DFT results

Calculations on the (1 1 0) surface plane of ZrTi₂Mn (#123) (4.2-Å-thick slab) with HSE06 hybrid DFT yield a work function of 3.88 eV. With DFT-LDA, we obtain for a neutral vacant silicon site (Va_Si) in BaCaGa₂Si₂ (#194) (36 atoms per supercell, pure elements as reference) (remark: doubtful: it includes the strain energy of another functional's geometry) a defect formation energy of 1.72 eV. Calculations on Mg2ScTiRh2Pt2 (P-42m) with HSE06 hybrid DFT (remark: doubtful: the cell and its end members may not have kept one structure) yield an energy of mixing from MgScRhPt and MgTiRhPt in the P-42m structure of 12.61 meV/atom. With AM05, we obtain for a neutral vacant arsenic site (Va_As) (site 2 of 4) in InGa₆As₇ (#119) (28 atoms per supercell, pure elements as reference) (remark: doubtful: it includes the strain energy of another functional's geometry) a defect formation energy of 2.92 eV.